{"compound": "amorphous phase of In-Ga-Zn-O with 1:3:2 cation stoichiometry", "system": "O atom (bonded to 1 In, 1 Ga and 2 Zn; 3.71 Å from the defect) at an O vacancy holding two H (charge +2; as one H on metal and a hydroxyl; the missing O was bonded to 1 Ga and 3 Zn; nearest metals Zn at 1.8 Å, Zn at 1.9 Å, Ga at 2.2 Å, Zn at 2.9 Å and Ga at 3.3 Å)", "method": "HSE06 on r2SCAN geometries", "remark": "such values missed their lab check; a learned potential made the glass", "¹⁷O quadrupole coupling C_Q (eQV_zz/h) [MHz]": 2.44}
{"compound": "ZrB2", "space_group": "P6/mmm", "system": "interstitial Nb (Nb_i) diffusion", "method": "RPBE on r2SCAN geometries", "remark": "not checked against measurements; may not be converged with the cell's size", "transition-state solution energy of Nb, highest saddle, vs. elemental bulk Nb [eV]": 14.17}
{"compound": "Al(N(CH3)2)3 adsorbed on Al/Sc-terminated Al3Sc(111) precovered with 2.5 (Cp) per nm²", "system": "2.03 nm² cell", "method": "rev-vdW-DF2", "remark": "this method missed its lab check on clean surfaces; the surface itself rearranges", "Ead (negative = bound) [eV]": -1.00, "change in E_ads with respect to the pristine surface (positive = less strongly bound) [eV]": 1.03}
{"compound": "wurtzite GaN", "system": "S on the N site adjacent to Mn on the Ga site (SN–MnGa), in its lowest form at each charge", "method": "HSE06", "remark": "the pair may not be bound; a doubtful electronic state; not checked against measurements", "ε(+2/+1) − E_VBM at ΔV/V = -1.5% (hydrostatic) [eV]": 0.355, "defect level E(+2/+1) − Ev, (001) biaxial strain of -2% [eV]": 0.393, "defect level E(+2/+1) − Ev, (001) biaxial strain of +2% [eV]": 0.283, "(+2/+1) charge transition level above the VBM at -1% strain under uniaxial stress along [100], most favorable defect orientation [eV]": 0.293, "(+2/+1) charge transition level above the VBM at +1% strain under uniaxial stress along [100], most favorable defect orientation [eV]": 0.290}
{"compound": "intermediate 2 of the aqueous Si(NH2)3-NH2 + OH⁻ reaction (silicon nitride cluster model, Si–N cleavage)", "system": "1 further explicit water, etchant at 1 mol/L, associative path; at this point: adduct", "method": "ωB97M-V/SMD//B3LYP-D4", "Wiberg index of the scissile Si–N bond to the leaving group": 0.74, "intrinsic atomic orbital (IAO) charge on the Si center [e]": 1.71, "IAO charge q(N) of the leaving atom [e]": -1.06, "WBI(Si–O, new bond)": 0.56}
{"compound": "amorphous InGaZnO4 surface model (OH coverage = 6.9 nm⁻²)", "system": "band of the symmetric C-H stretch of CH2 bonded to C and Zn (one mode per cell) at the reacting site before the step O-H* + O-ZnEt* → (O)2Zn* + C2H6 (earlier: ZnEt2 binds at O-H and loses Et as C2H6), 1.2 nm² cell", "method": "rev-vdW-DF2", "remark": "such values missed their lab check in r2SCAN+rVV10; one small patch, and a learned potential made the glass", "harmonic frequency [cm-1]": 2943}
{"compound": "wurtzite AlN", "space_group": "P6_3mc", "system": "S on the N site adjacent to B on the Al site (SN–BAl), charge -1, atom: S with 3 Al at 2.17 to 2.20 Å and 1 B at 2.72 Å, part of the defect", "method": "r2SCAN", "ground-state Bader charge of S [e]": -1.62}
{"compound": "amorphous oxide of In and Zn in the atomic ratio 2:1", "system": "O atom (bonded to 4 In at 2.11 to 2.26 Å), defect-free, quenched sample 5", "method": "r2SCAN with semicore states", "remark": "such values missed their lab check; a learned potential made the glass", "¹⁷O quadrupole coupling C_Q (eQV_zz/h) [MHz]": 1.45}
{"compound": "(110) face of silicon whose topmost atoms each carry a single hydrogen atom", "system": "surface Si atom (bonded to 4 Si, and to Ru of the adsorbate; 1.9 Å below the adsorbate-free surface's top heavy atom) beside reacted RuO4 (split into HO3Ru (with H from the slab, on Si) and O (on Si)), coverage 0.80 per nm²", "method": "PBEsol ΔSCF on r2SCAN+rVV10 geometries", "remark": "its lab check passed, but had no case like this; other products may be lower", "BE(Si 2p3/2) relative to E_vac of the surface prior to adsorption (single-line experimental calibration) [eV]": 104.21, "Si 2p3/2 chemical shift referenced to the substrate's own Si 2p3/2 line [eV]": 0.18}
{"compound": "amorphous Ga-Zn oxide (Ga:Zn = 5:1)", "system": "Ga atom (neighbours O at 1.84, 1.84 and 1.94 Å; H at 1.54 Å; nearest metal Ga at 2.96 Å; 1.54 Å from the defect) at an O vacancy holding one H (charge -1; as H on metal; the missing O was bonded to 3 Ga; nearest metals Ga at 1.8 Å, Ga at 1.8 Å, Ga at 1.9 Å, Zn at 3.6 Å and Ga at 3.6 Å)", "method": "r2SCAN ΔSCF", "remark": "not checked against measurements; a learned potential made the glass; metals trap two of the electrons; without the cell's charged background, about 0.2 eV higher per unit of positive charge", "ΔBE(Ga 2p) relative to the Ga mean in the defect-free film [eV]": -0.39}
{"compound": "Ti2AlN", "space_group": "P6_3/mmc", "system": "MAX-phase structure, in shear on (0001) along [2-1-10], other stresses relaxed", "method": "RPBE", "true shear stress at a shear strain of 1.4% [GPa]": 1.71, "true shear stress at a shear strain of 3.5% [GPa]": 4.20, "true shear stress at a shear strain of 7% [GPa]": 7.95, "true shear stress at a shear strain of 10.5% [GPa]": 10.8, "true shear stress at a shear strain of 12.2% [GPa]": 11.8, "true shear stress at a shear strain of 14% [GPa]": 12.5}
{"compound": "the aqueous cleavage of the Ti-N bond of Ti(OH)3-NHTi(OH)3 (a cluster model of the oxidised surface of a nitride of Ti) by acid hydrolysis with H3O⁺", "system": "3 further explicit waters, etchant at 1 mol/L, hydrolysis", "method": "r2SCAN-D4/SMD//B3LYP-D4", "remark": "this method missed its lab check; includes the metal's uptake of water; the metal may hold too few waters; forms with a further bridge, which can be much lower, were left out", "Gibbs free energy of the reactant complex relative to the separated reactants at 25 °C [kJ mol⁻¹]": -42.6, "product-complex free energy at 25 °C, referenced to the free reactants [kJ mol⁻¹]": -103.9}
{"compound": "dissociation of adsorbed HCOOH into COOH* and H* on Ru(10-15) carrying 0.6 p-cymene per nm²", "system": "1.69 nm² cell, cymene: p-cymene", "method": "rev-vdW-DF2", "remark": "this method missed its lab check on clean surfaces' barriers; an adsorbed state may be short-lived; the search may have missed a lower arrangement of the layer", "activation energy from the adsorbed reactant [eV]": 0.39}
{"compound": "the aqueous cleavage of the W-N bond of WO2(OH)-NHWO2OH (a cluster model of the oxidised surface of a nitride of W) by F⁻", "system": "3 further explicit waters, etchant at 1 mol/L, a path on which the metal first binds the new group", "method": "PBE0-D3(BJ)/SMD//B3LYP-D4", "remark": "this method missed its lab check; the metal has fewer neighbors than in many solids, so may react far more easily than its film; the metal may hold too few waters; ωB97M-V's barriers on metals are below measured ones; forms with a further bridge, which can be much lower, were left out", "activation free energy at 25 °C (largest rise from the reactants or any earlier minimum) [kJ mol⁻¹]": 15.8, "log10 of the pseudo-first-order Eyring rate constant per bond in s⁻¹ at 25 °C and 1 mol/L etchant": 10.0}
{"compound": "GaAs (001) (clean, c(4x4) beta reconstruction)", "system": "reaction NH3(g) → NH2* + H* (dissociative adsorption) at the two atoms of one dimer (bare As and bare As), the dimer is the middle one of its block, 1.28 nm² cell", "method": "HSE06-D3(BJ)//r2SCAN+rVV10", "remark": "r2SCAN+rVV10 missed its lab check on barriers", "activation barrier relative to the adsorbed state [eV]": 2.44, "TS energy vs. separated reactants [eV]": 2.14}
{"compound": "clean (-111)-oriented monoclinic ZrO2 surface", "system": "Cl atom (in Cl3Si; bonded to Si) of the adsorbed product of the step SiCl3* → SiCl2* + Cl* (earlier: Si2Cl6 dissociates at its bond to SiCl3; SiCl3 = trichlorosilyl), coverage 0.75 per nm²", "method": "r2SCAN on r2SCAN+rVV10 geometries", "remark": "the product may have lower forms", "ground-state Bader charge of Cl [e]": -0.74, "Bader charge on core-ionised Cl, counting the hole's positive charge [e]": 0.01, "ΔN_Bader of the adsorbate (core-hole state minus ground state, overestimates charge transfer)": 0.22}
{"compound": "thermally driven ALD of molybdenum on Mo(111) with [Mo(η5-C5H5)(CO)2(NO)] in the first half-cycle and O3 in the second", "system": "doses: 10 Pa for 2 s then 100 Pa for 10 s, with 5 s purges", "method": "a mean-field microkinetic model on rev-vdW-DF2 (worse than guessing on published processes)", "remark": "this model missed its lab check; the growth of metal is probably false, as such processes give oxides; the precursor already loosens a ligand as it lands; the model has no sink for the precursor's carbon, so any that stays limits growth; saturation is unsure, as dense layers rebuild the surface; rests on which adsorbates are assumed to crowd each other; the precursor may go on decomposing, so the real window may end far lower; the film may be impure; by-products leave only because the model's crowding weakens their binding", "low-temperature edge of the ALD window for temperatures scanned from 50 to 400 °C [°C]": 325}
{"compound": "cation–anion codoped Pca2₁ Hf0.5Zr0.5O2 (Al on 3.12% of cation sites, H on 1.56% of anion sites)", "system": "stress-free, one quasi-random Zr16Hf15AlO63H cell, single domain, axis 1 the long one and 3 along the polarization as counted from fluorite", "method": "HSE06", "remark": "not checked against measurements", "e33 [C m⁻²]": -1.49, "e31 [C m⁻²]": -1.96, "e32 [C m⁻²]": -1.59, "e15 [C m⁻²]": -0.34, "e24 [C m⁻²]": 0.60}
{"compound": "BN", "space_group": "F-43m", "system": "C on B's site next to a vacancy of N, charge +1, spin 1/2, about C3v symmetry, nucleus: B with 4 N at 1.55 to 1.58 Å, 2.46 Å from the atom with the most spin, mean of 3 alike", "method": "HSE06", "boron-11 quadrupole coupling constant (QCC) [MHz]": 0.42, "asymmetry of the EFG tensor": 0.20, "spin density integrated over the atom's Voronoi cell [electrons]": 0.019, "site-projected net spin of s character (PAW sphere) [electrons]": 0.004, "site-projected net spin of p character (PAW sphere) [electrons]": 0.012}
{"compound": "pristine copper (111) substrate", "system": "N atom (bonded to 2 C and As, and to Cu of the surface) of intact adsorbed As(NMe2)3, coverage 1.14 per nm²", "method": "r2SCAN ΔSCF on r2SCAN+rVV10 geometries", "remark": "its lab check passed, but had no case like this", "BE(N 1s) relative to the Fermi edge with single-line experimental calibration [eV]": 398.99}
{"compound": "monoclinic HfO2", "space_group": "P21/c", "system": "Pd on Hf's site, charge +2, spin 1, about C1 symmetry, nucleus: O with 1 Pd at 2.10 Å and 3 Hf at 2.20 to 2.46 Å, 3.14 Å from the atom with the most spin", "method": "DD-PBE0 on HSE06 geometries", "isotropic ¹⁷O HFCC [MHz]": -6.33, "anisotropic ¹⁷O hyperfine coupling constant b (A∥ = a + 2b) [MHz]": -4.82, "¹⁷O quadrupolar coupling constant CQ [MHz]": -5.44, "spin density integrated over the atom's Voronoi cell [electrons]": 0.057}
{"compound": "gas-phase dissociative ionization e⁻ + GeH3(NMe2) → GeH3 + NMe2⁺ (rearranged) + 2 e⁻", "method": "r2SCAN-D4//ωB97X-D3(BJ)", "remark": "not checked against measurements", "thermochemical threshold Eth(0 K) [eV]": 8.71}
{"compound": "short-circuited Mo(110)/wurtzite Al0.67Sc0.33N(0001)/Mo(110) capacitor", "system": "8 cation planes thick, ordered alloy with zigzag chains of the rarer cation, bcc Mo strained to fit the film, abrupt single-domain model, polarized from bottom to top, with one N vacancy in the outermost layer at the bottom interface, one per 83 Å², neutral cell", "method": "r2SCAN+rVV10", "remark": "not checked against measurements", "ΔE_vac (ref. N2, 0 K, uncorrected) [eV]": 2.59, "net electrons gained by the bottom electrode's host atoms from the defect (QTAIM)": 1.02, "Bader electron transfer from the defect to the top electrode atoms": 0.00}
{"compound": "amorphous oxide of Ga and Zn in the atomic ratio 2:1", "system": "O atom (bonded to 2 Ga and 1 Zn at 1.83 to 1.98 Å) (the higher in coupling of 2 such), defect-free, quenched sample 8", "method": "LAK on r2SCAN geometries", "remark": "such values missed their lab check; a learned potential made the glass", "¹⁷O quadrupole coupling C_Q (eQV_zz/h) [MHz]": 5.13}